DFT results

r²SCAN with a full core hole gives an O atom (neighbours Zn at 1.96 Å (which has 4 O), In at 2.18 Å (6 O), In at 2.19 Å (6 O), In at 2.20 Å (6 O)) in amorphous In-Ga-Zn oxide (In:Ga:Zn = 5:1:3) (defect-free, quenched sample 1, 1 eV broadening, energy scale calibrated to ZnO's measured peak) (remark: such values missed their lab check; a learned potential made the glass) an O K-edge absorption onset at a cross section of 0.25 Mb of 531.65 eV, a center of gravity of the O K-edge absorption from 528 to 548 eV of 538.53 eV, a position of the 1st of 4 absorption peaks at the O K edge of 533.8 eV, an absorption peak position E_peak at the O K edge (peak 2 of 4) of 535.6 eV, an O K-edge photoabsorption peak location (no. 3 of 4) of 537.2 eV and an O K-edge XANES peak energy (peak 4 of 4) of 541.4 eV.